When the reaction Ni(EtCp)* → Ni(cyclo[C(CHCH3)CHCHCHCH])* + H* on Al-terminated NiAl(100) is calculated with optB88-vdW//rev-vdW-DF2 (remark: this method puts whole depositions too far uphill), the ΔE_rxn (species adsorbed separately) is -0.33 eV.